Formula	Case	Method	Remark	Isotropic ¹⁷⁷Hf hyperfine coupling a [MHz]	Axial ¹⁷⁷Hf hyperfine coupling b (A∥ = a + 2b) [MHz]
baddeleyite-type hafnium oxide	complex formed by a Lu atom occupying a Hf lattice site and a Cu interstitial (Lu(Hf)–Cuᵢ), charge -1, spin 1/2, about C1 symmetry, nucleus: Hf with 7 O at 2.08 to 2.30 Å and 1 Cu at 2.59 Å, 2.59 Å from the atom with the most spin	r2SCAN on HSE06 geometries	hardly checked against measurements for such a metal; this charge is never the stable one; the orbital term is left out, and may be large; the isotropic part lacks core polarization	31.9	7.85